GaZn$_{3}$Ni$_{5}$As [R3m] by RPBE (remark: −1.12 eV and −1.27 eV on other faces) => RPBE E$_{ad}$(CO) -1.37 eV